First-principles data

orthorhombic-II HfO2 (001), film 13.0 angstroms in thickness / r2SCAN / surface energy: 1.3 J/m2